crystal & symmetry & case & method & work function [eV] \\
\hline
HfSnSe₄ & C2/m & two-dimensional (2D) nanosheet, 1 layer & GGA-PBE & 5.92 \\